DFT results

PBEsol ΔSCF on r2SCAN+rVV10 geometries predicts that a Sb atom (in C5H14OSbSiTe; bonded to O and Te, and to O of the surface) of the adsorbed product of the step O-Sb(OEt)2* + Te(SiMe3)2 → O-Sb(OEt)(Te(SiMe3))* + SiMe3(OEt) (earlier: Sb(OEt)3 binds at O-H and loses OEt as EtOH) on α-cristobalite SiO2 (101) with silanol number αOH = 4.9 nm⁻² (single silanols) (coverage 0.61 per nm²) (remark: not checked against measurements; the product may have lower forms; less sure, as electrons probably drifted into a level that the hole pulls down) has a core-level Sb 3d5/2 binding-energy shift (relative to Sb bonded to 3 O in gaseous Sb(OEt)3) of -0.15 eV.